| Crystal | Symmetry | Case | Theory | Result |
|---|---|---|---|---|
| Cs2AgCuBr6 | I4/mmm, tetragonal | under biaxial strain of +2% in the (001) plane | vdW-DF-cx | energy relative to the unstrained cell 4.745 meV/atom; mean in-plane stress, positive in tension 1.209 GPa |
| La4PdO7 | C2/m, monoclinic | ε = +1% along [001], all other strain components zero | r2SCAN meta-GGA | energy relative to the unstrained cell 0.678 meV/atom; uniaxial stress, positive in tension 1.748 GPa |